Simulation summary

At the r²SCAN+rVV10 level, Rb2OSeCl4 [Cmcm, No. 63] shows a mean Bader basin volume (Rb) of 27.1 Å³, a mean Bader basin volume (O) of 18.6 Å³, a mean Bader basin volume (Se) of 15.5 Å³ and a mean Bader basin volume (Cl) of 31.8 Å³.

According to r²SCAN shifted to the HSE06 gap, SrCrSeO6 [C2] has a refractive index at long wavelengths of 1.98, an electronic permittivity of 3.93, a refractive index at 589 nm of 2.05, a birefringence at long wavelengths of 0.198, a birefringence at 589 nm of 0.243 and a Abbe number of 16.

According to DFT (r2SCAN), Pd6Ni2V [C2/m, No. 12] has a states at the Fermi level of 0.93 per eV per atom.

At the r²SCAN shifted to the HSE06 gap level, TlAlSi3O8 [P-1] shows an onset of direct absorption at 1 per μm of 6.11 eV, a calculated onset above band gap of 0.13 eV, an onset of direct absorption at 10 per μm of 6.20 eV, a direct absorption at 589 nm of 0.00 per μm and an efficiency of an ideal solar cell 0.5 μm thick by direct absorption of 0.0 %.

At the r²SCAN+U level, CrMn5O8 [C2/m, No. 12] shows a field gradient Vzz (Cr) of 3.35 ×10²¹ V/m², a field gradient's asymmetry (Cr) of 0.55, a quadrupole coupling size (Cr) of 12.1 MHz and a highest NQR line (Cr) of 6.37 MHz.

According to DFT (r2SCAN), Ir2ThSi2 [P4/nmm, No. 129] has a colour CIELAB (L*) of 72, a colour CIELAB (a*) of 2, a colour CIELAB (b*) of -1 and a colour CIELAB (C*) of 3.

At the DFT (r2SCAN) level, Ti3NbCo [C2/m] shows a magnetisation of 0.078 T and a spin polarisation at Fermi level of 8 %.

According to r²SCAN+rVV10, C8H7O9Tb [P-1, No. 2] has an elastic constant (C24) of 2.1 GPa, an elastic constant (C25) of 2.5 GPa, an elastic constant (C26) of -19.5 GPa, an elastic constant (C34) of 3.5 GPa, an elastic constant (C35) of -0.4 GPa and an elastic constant (C36) of -3.7 GPa.

According to r²SCAN+U, PuH2CP2O6 [C2/m, No. 12] has a magnetisation of 0.33 T.

At the DFT (r2SCAN) level, the 119Sn Mössbauer parameters of Sn4Co2BaO11 [C2/c, No. 15] shows a mean isomer shift against CaSnO3 or SnO2 of 0.22 mm/s.

According to DFT (r2SCAN), Nd3Li4Ge4 [Immm, No. 71] (remark: metallic, and in good metals electrons carry most of the heat) has a bulk over shear modulus of 1.27, a longitudinal sound speed of 4.74 km/s, a transverse sound speed of 2.93 km/s, a mean sound speed of 3.24 km/s, a Debye temperature of 353 K and a minimum lattice thermal conductivity of 0.79 W/(m K).

According to r²SCAN+rVV10, Cs2KMg2I7 [I4/mmm] has an energy of formation of -1.45 eV per atom.

According to r²SCAN+U, LaUO2Cl2 [P4mm] has an electron mass (in the ab plane) of 0.99 m_e and an electron mass (along c) of 3.4 m_e.

According to DFT (r2SCAN), Ba2Ir3PtSb4 [P-4m2] has a plasma frequency of 3.86 eV, a rms Fermi velocity of 5.03 ×10⁵ m/s, a resistivity times mean free path of 17.4 ×10⁻¹⁶ Ω m², a lowest plasma frequency of 2.30 eV, a highest plasma frequency of 4.44 eV and a resistivity times mean free path along best axis of 12.7 ×10⁻¹⁶ Ω m².

According to hybrid DFT (HSE06), juangodoyite Na2CuC2O6 [P2_1/c, No. 14] has a calculated band gap of 3.74 eV.

At the r²SCAN+U level, WNaF6 [C2/m, No. 12] shows an electron mass (at 12° from the normal to the bc plane) of 19 m_e, an electron mass (along b) of 21 m_e and an electron mass (at 12° from c) of 41 m_e.

At the DFT (r2SCAN) level, Zn4Y3Sr [P4/mmm, No. 123] shows a plasma frequency of 3.92 eV, a rms Fermi velocity of 4.36 ×10⁵ m/s, a resistivity times mean free path of 14.9 ×10⁻¹⁶ Ω m², a lowest plasma frequency of 3.49 eV, a highest plasma frequency of 4.12 eV and a resistivity times mean free path along best axis of 13.5 ×10⁻¹⁶ Ω m².

At the hybrid DFT (HSE06) level, SnNiLa2O6 [R-3, No. 148] shows a calculated band gap of 4.75 eV.

According to DFT (r2SCAN), InZnPt2Ba [I-4m2, No. 119] (remark: metallic, and in good metals electrons carry most of the heat) has a bulk over shear modulus of 3.93, a longitudinal sound speed of 3.31 km/s, a transverse sound speed of 1.44 km/s, a mean sound speed of 1.63 km/s, a Debye temperature of 171 K and a minimum lattice thermal conductivity of 0.43 W/(m K).

At the DFT (r2SCAN) level, Zn6Au4Sr [P-6m2, No. 187] shows a reflectance (450 nm) of 77 %, a reflectance (550 nm) of 80 %, a reflectance (633 nm) of 81 % and a reflectance (650 nm) of 81 %.

At the DFT (r2SCAN) level, Zr3Si [P42/n] shows a states at the Fermi level of 1.02 per eV per atom.

According to DFT (r2SCAN), PbBa4O5 [I4, No. 79] has an energy above hull of 33 meV/atom, a cohesive energy of 4.98 eV/atom, a density of 6.73 g/cm³ and a formation energy with spin-orbit coupling of -2.440 eV/atom.

At the DFT (r2SCAN) level, SnAuCu3 [P2_13, No. 198] shows an electrons per atom (filled shells, Sn 5p) of 3.2 and a band centre from the Fermi level (filled shells, Sn 5p) of -4.12 eV.

At the DFT (r2SCAN) level, Ta8Al7 [P42/mnm] shows a unscreened plasma energy of free electrons of 2.16 eV, a least unscreened plasma energy over polarisations of 2.05 eV, a lowest plasmon of 19.36 eV, a sunlight absorbed by an opaque piece of 40 %, a daylight through a 10 nm film of 19 % and a width of hyperbolic range of 0.00 eV.